r²SCAN run on V12SnAs3 [Fm-3] finished: average DOS within approximately ±0.4 eV of the Fermi level = 0.842 states/eV per atom
GGA-PBEsol run on Co3RuAg6Cu6 [Pm], -0.5% uniaxial strain along [100] finished: average DOS within approximately ±0.4 eV of the Fermi level = 0.698 states/eV per atom, spin polarisation in the vicinity of the Fermi level = -45.49 %, max. atomic spin moment ms = 1.751 Bohr magnetons, strain energy Es = 0.195 meV atom⁻¹, uniaxial stress (+ tensile, − compressive) = -0.858 GPa
r²SCAN run on Sc6Zr3SO2 [C2/m], +6.75% [001]/[010] shear strain finished: average DOS within approximately ±0.4 eV of the Fermi level = 0.858 states/eV per atom, strain energy Es = 12.55 meV atom⁻¹, σ_shear = 3.085 GPa
r²SCAN run on ordered Ti0.5Hf0.25Zr0.25Rh3 [I4/mmm] finished: average DOS within approximately ±0.4 eV of the Fermi level = 0.849 states/eV per atom